Calculations on vacancy-compensated monoclinic P21/c ZrO2 (6.25 cation% Y, 1.56% of O sites vacant) with the dopants in successively filled adjacent cation layers perpendicular to [010] of the polar phase (stress-free, Zr30Y2O63 cell) with r2SCAN+rVV10 yield an effective coordination number of Y of 6.4, a mean bond length of Y of 2.245 Å, an effective coordination number of Zr of 6.6, a mean bond length of Zr of 2.140 Å, an effective coordination number of O of 3.4 and a mean bond length of O of 2.146 Å.